First-principles data

| Compound | Symmetry | System | Functional | Remark | Result |
|---|---|---|---|---|---|
| C1 Hf2 Sn1 | R3m | - | DFT (PBEsol) | - | density of states within about 0.4 eV of the Fermi level 0.334 states/eV per atom |
| molybdenum rhenium sulfide MoReS4 | Cm | two-dimensional crystal, 1 layer | HSE06+D3(BJ) | - | ionization potential 5.21 eV |
| Ga4 Hf3 Mg4 Rh4 Zr1 | P-43m | - | hybrid DFT (HSE06) | doubtful: it includes the strain energy of another functional's geometry | energy of formation -0.64 eV per atom |
| Rb3AuI2 | I4/mmm | (100) surface, 10.2 Å film | DFT (PBEsol) | - | computed band gap 2.92 eV |
| scandium platinum selenide Sc6PtSe5 | C2/m | (010) surface, 11.5 Å film | DFT (PBEsol) | - | density of states within about 0.2 eV of the Fermi level 0.477 states/eV per atom |
| Ag2 S1 Te2 | C2/m | - | DFT (PBEsol) | - | energy of formation 0.02 eV per atom |
| Al6PAs5 | Cm | neutral Al-on-As antisite (site 2 of 3), 36-atom cell | PBE0 | doubtful: differences from other cells or methods may come from unequal k-meshes, smearings or other settings | computed widest gap near the Fermi level 1.694 eV; computed gap between filled and empty levels 1.694 eV; net spin moment of the cell 2 μB; largest spin moment on one atom 0.173 μB |
| strontium gallium tantalum oxide SrGaTaO5 | C2/c | - | MACE-MPA-0+D3(BJ) (machine-learned potential) | - | energy of formation -2.91 eV per atom |
| Mg5Zr4 intermetallic | I4/mmm | (101) surface, 7.6 Å film | DFT-LDA | - | density of states within about 0.2 eV of the Fermi level 1.173 states/eV per atom |
| Ca5Cu2In intermetallic | Fmmm | neutral vacant indium site (Va(In)), 32-atom cell | r2SCAN+SOC | - | density of states within about 0.4 eV of the Fermi level 0.658 states/eV per atom |
| TiNi3Al4 | I4/mmm | (100) surface, 7.7 Å film | DFT (PBEsol) | - | work function 4.55 eV |
| NiAgCu5 | R3m | - | DFT (r2SCAN) | - | energy of formation 0.11 eV per atom |
| Co2Pt3 intermetallic | I4/mmm | (110) surface, 5.7 Å film | hybrid DFT (HSE06) | - | net moment 1.17 μB per atom |
| NbWMo2Si8 | I4/mmm | - | DFT (r2SCAN) | - | density of states within about 0.4 eV of the Fermi level 0.219 states/eV per atom |
| Nb3WPt2Al6 intermetallic | R3m | - | AM05 | doubtful: it includes the strain energy of another functional's geometry | energy of mixing from W2PtAl3 and Nb2PtAl3 in the R-3m structure -16.09 meV/atom |
| hafnium vanadium telluride Hf2VTe6 | P-1 | substitutional indium on the vanadium site (In(V)), 1 in 4 | r2SCAN+rVV10 | doubtful: it includes the strain energy of another functional's geometry | substitution energy -1.49 eV |
| As3 Cd3 Pb1 Sb3 Sn2 | Cm | - | hybrid DFT (HSE06) | - | energy of formation -0.09 eV per atom |
| Ti5In intermetallic | P-62m | (10-10) surface, 13.1 Å film | DFT (r2SCAN) | - | work function 3.07 eV |
| vanadium molybdenum silicide V2MoSi | Ama2 | (110) surface, 3.8 Å film | DFT (PBEsol) | - | density of states within about 0.2 eV of the Fermi level 1.074 states/eV per atom |
| MnCoNi2 intermetallic | I4/mmm | (100) surface, 5.2 Å film | N12 | - | net moment 1.52 μB per atom |
| Nb6RuIn intermetallic | Pm-3 | substitutional iridium on the ruthenium site (Ir(Ru)), 1 in 4 | r2SCAN+SOC | - | substitution energy -0.93 eV |
| C1 Ge6 Si3 | Cm | substitutional bismuth on the germanium site (Bi(Ge)) (site 3 of 6), 1 in 18 | r2SCAN+SOC | - | density of states within about 0.4 eV of the Fermi level 0.171 states/eV per atom |
| SrCa3Pd4Ag4 intermetallic | Pmm2 | - | DFT (PBEsol) | - | density of states within about 0.4 eV of the Fermi level 0.344 states/eV per atom; shear modulus (Hill average) 35.02 GPa; Young's modulus (Hill average) 92.34 GPa; highest zone-centre vibration of the computed cell 230.8 cm⁻¹; energy of mixing from CaPdAg and SrPdAg in the Imma structure 1.624 meV/atom; Poisson's ratio (Hill average) 0.319 |
| titanium tungsten nitride TiWN2 | P3m1 | neutral titanium on the tungsten site (Ti(W)) (site 1 of 2), 32-atom cell, from the pure elements | DFT (r2SCAN) | - | defect formation energy -2.48 eV |
| Au3In3Sn intermetallic | R-3 | - | hybrid DFT (HSE06) | - | computed band gap 0.00 eV |
| P3 Sc4 Te1 | P63/mmc | - | hybrid DFT (HSE06) | - | elastic constant C33 161.2 GPa; elastic constant C44 76.81 GPa; Poisson's ratio (Hill average) 0.222 |
| As1 Mn1 Se4 | P-1 | - | hybrid DFT (HSE06) | - | net moment 0.40 μB per atom |
| Pt1 Se3 Ta1 Te1 | Cm | two-dimensional crystal, 2 layers | r2SCAN+SOC | doubtful | work function 4.35 eV |
| Se8 Sn3 Te1 | - | two-dimensional crystal | DFT (PBEsol) | - | electron affinity 5.21 eV |
| TiVWMn intermetallic | F-43m | (110) surface, 10.6 Å film | BLYP | doubtful: it includes the strain energy of another functional's geometry | surface energy 1.93 J/m² |
| BaCaAsF | P4/nmm | (100) surface, 9.4 Å film | DFT (r2SCAN) | - | electron affinity 1.75 eV |
| CaLa4Au5 intermetallic | P4/mmm | - | r2SCAN+SOC | doubtful: it includes the strain energy of another functional's geometry | energy of formation -0.85 eV per atom |